InGaZnO4 (P2/m), Ag on Ga's site, with its cations ordered, net spin 0 μB at charge 0 and 1 μB at charge -1 by DD-r2SCAN + one-dimensional multiphonon theory with HSE06 coupling (remark: such values missed their lab check badly, and real capture can be far faster) -> direct NMP electron capture cross section, 300 K, charge state 0 2.1e-18 cm²
monoclinic HfO2 (P21/c), Ca on Hf's site next to interstitial H, charge -1, C1 symmetry, local vibrational mode: the highest of 3, mainly a stretch of O-H by RPBE at r2SCAN's lattice (remark: rough, as the stretch pulls hard on its neighbours) -> harmonic frequency 2950 cm⁻¹
hydroxylated α-cristobalite SiO2(101) (single silanols, 4.9 OH/nm²), band of the Si-O stretch of OH bonded to Si (mixed with the motion of the slab's own bonds; the higher in wavenumber of 2 such; one mode per cell) at the reacting site after the step O-H* + MoOCl4 → O-MoOCl3* + HCl, in-plane cell area of 1.6 nm² by rev-vdW-DF2 (remark: such values missed their lab check in r2SCAN+rVV10; the product may have lower forms) -> harmonic vibrational frequency 948 cm⁻¹
dimerized Si(100)-(2×1) surface saturated with one H atom per dimer atom, reaction Si-H* + Mo(NMe2)4 → Si-NMe2* + MoH(NMe2)3 (Mo(NMe2)4 = tetrakis(dimethylamido)molybdenum), 1.18 nm² supercell, gas pressure 10 Pa by transition-state theory on r2SCAN+rVV10 (remark: this method missed its lab check on sticking probabilities; an electron probably moves on adsorption; from a constrained structure, not a true saddle; with estimated vibrations) -> log10(A / s⁻¹) for the reaction from the adsorbed state at 250 °C 13.3, log10(k/s⁻¹) from the adsorbed state at 250 °C 4.0
the reaction Ru(hfac)2(CO)* → Ru(hfac)(CO)* + hfac* on Ru(0001), hfac: hexafluoroacetylacetonate by RPBE//rev-vdW-DF2 (remark: the saddle has no imaginary mode on a rigid slab) -> activation barrier relative to the adsorbed reactant 1.01 eV
AlF2* → AlF* + F* on Rh(111) by rev-vdW-DF2 (remark: this method puts whole depositions too far uphill) -> reaction energy at infinite separation of the adsorbed species 1.05 eV
Mo(110) with adsorbed CH3I by optB88-vdW//rev-vdW-DF2 (remark: the same calculation in rev-vdW-DF2 missed its lab check) -> E_ads (negative if bound) -1.28 eV, formation energy referenced to gas-phase CH4, HI and H2 -0.65 eV
F-doped silicon oxide (SiOF) with 7 at.% F (amorphous Si36F8O68 model), reaction Si-F + HBr → Si-Br + HF of one molecule with one Si-F bond, for one representative 1.58 Å bond, attacked Si with Si–F 1.58 Å and Si–O 1.60, 1.60 and 1.63 Å, leaving F bonded to 1 Si by transition-state theory on r2SCAN+rVV10 (remark: not checked against measurements; the glass is a bond-switching model; no tunnelling or back reaction) -> log10(A/s⁻¹) at 900 °C (ZPE term included in A) 11.9
gas-phase reaction [LiF]2 → 2 LiF by PBE0-D3(BJ) -> enthalpy of dissociation at 298 K 252.4 kJ mol⁻¹, entropy of reaction at 298 K and 1 bar 140 J/(mol K)
beta-Si3N4, silver atom occupying a silicon lattice site, net spin moment: 2 μB for charge -1, 1 μB for charge -2 by HISS + one-dimensional multiphonon theory with HSE06 coupling (remark: from an extrapolated curve; other routes probably dominate; such values missed their lab check badly, and real capture can be far faster) -> hole capture cross-section σp at room temperature via direct multiphonon emission, defect charge q = -2 before capture 7.8e-19 cm²